When scandium(III) selenide(010) surface (P2₁/m) (5.7 Å slab) is calculated with LDA (remark: doubtful: it includes the strain energy of another functional's geometry), the surface formation energy is 0.91 J m⁻².

We ran HISS on Ag₄LaBa₃(110) surface (P4/mmm) (5.6 Å slab) and found that its work function φ is 2.40 eV.

When full-Heusler SnNi₂Hf(110) surface (Fm3̄m) (4.4 Å slab) is calculated with PBEsol, the surface formation energy is 1.68 J m⁻².

When the (100) surface of BaCrO4 (I41/amd) (7.8 Å film) is calculated with HSE06, the computed electronic band gap is 4.23 eV. In the lab, bulk BaCrO4 (Pnma) shows a band gap of 2.63 eV.

We ran HSE06 on the (110) surface of Ta3Nb2W5 (P2/m) (9.5 Å film) and found that its work function φ is 3.96 eV.

When Zn₄Rh₂Mg₃(100) surface (C2/m) (8.3 Å slab) is calculated with HSE06, the computed electronic band gap is 0.00 eV.

When Zn₂AgPt₂(101) surface (P4/mbm) (10.5 Å slab) is calculated with PET-MAD-S 1.6 (machine-learned potential), the surface formation energy is 1.57 J m⁻².

When Pd₄Ti(110) surface (I4/m) (8.7 Å slab) is calculated with r²SCAN, the electronic density of states near the Fermi level (within about 0.2 eV) is 0.706 states/eV per atom.

When TiZrHf₂N₄ (P3m1) is calculated with PET-OMAD-S (machine-learned potential), the cell volume per atom is 10.9 A^3/atom.

When TmMn2Ge2 (I4/mmm) is calculated with HSE06, the computed electronic band gap is 0.00 eV.

When Pb substituting for Sn (Pb_Sn) (6-fold site) in Sn₃RuSr (I4mm) (1 of 15 replaced) is calculated with r²SCAN, the substitution energy is 0.35 eV.

We ran PBEsol on Sn substituting for In (site 2 of 2) in Pt4Pd5In4 (P-1) (1 in 8) and found that its electronic density of states near the Fermi level (within about 0.4 eV) is 0.450 states/eV per atom.

We ran PBEsol+DMFT on Mo substituting for As (Mo_As) (6-fold site) in α-arsenic(III) telluride (25% Mo-doped) and found that its largest long-lived d-shell local moment in the paramagnetic state is 0.665 Bohr magnetons and its maximum equal-time d-shell moment is 1.949 Bohr magnetons.

When a sheet of HfZr2S6 (R-3) (1 layer) is calculated with r2SCAN+rVV10, the computed electronic band gap is 1.54 eV.

We ran r²SCAN on F substituting for O (F_O) (next to 3 Ir) in Ir₃TiO₈ (R3̄) (1 of 16 replaced) and found that its a is 6.975 angstrom, its unit-cell parameter c is 8.434 angstrom, its average nearest-neighbor distance at the 3-coordinate dopant site is 2.083 angstrom and its relative change in volume per atom is 1.078 %.

When Al₂InN₃(010) surface (Cc) (14.6 Å slab) is calculated with PBEsol, the electron affinity is 3.87 eV.

When PtAu4Ag (Cmc21) is calculated with PBEsol, the Debye temperature from elastic constants is 188.7 K.

When HfPdCuGa (F-43m) is calculated with HSE06, the electronic density of states near the Fermi level (within about 0.4 eV) is 0.272 states/eV per atom.

When Al₄BaO₇ (C2/c) is calculated with r²SCAN, the heat of formation is -3.31 eV per atom.

When K₂CsOCl (P4/mbm) is calculated with SCAN0, the computed electronic band gap is 2.79 eV.

When O substituting for N (site 4 of 4) in YSc6N7 (Immm) (1 in 14) is calculated with r2SCAN+D3(BJ), the substitution energy is -3.07 eV.

We ran r²SCAN on ordered Hf₀.₈₇₅Zr₀.₁₂₅N (P1̄) and found that its a is 3.206 angstrom, its lattice constant b is 7.169 angstrom and its unit-cell parameter c is 8.480 angstrom.

We ran HSE06 on Sb substituting for S (Sb_S) (site 2 of 2) in ordered SnS₁.₅Se₀.₅ (C2) (1 of 18 replaced) (remark: doubtful: it includes the strain energy of another functional's geometry) and found that its substitution energy is 1.44 eV.

We ran r2SCAN+D3(BJ) on Ga₃N₂P(100) surface (Imm2) (10.2 Å slab) and found that its computed electronic band gap is 1.87 eV.